| Crystal | System | Theory | Remark | Co-adsorption energy of both molecules before reaction (negative if bound) [eV] | Reaction energy (from the separated reactants to the separated products) [eV] | Reaction energy (from the separated reactants to the separated products, at the best site found) [eV] | Reaction energy (from the separated reactants to the adsorbed products, before desorption) [eV] |
|---|---|---|---|---|---|---|---|
| hydroxylated (101) face of α-cristobalite (SiO₂) bearing 4.9 Q³ silanols per nm² | etch step (*O)3SiBr + HF(g) + H2O(g) → (*O)2SiBrF + *OH + H2O(g) (HF breaking the Si-O back bond, with H2O as the proton's relay), in-plane cell area of 1.63 nm² | HSE06-D3(BJ)//r2SCAN+rVV10 | not checked against measurements | -1.31 | 0.70 | -0.30 | 0.01 |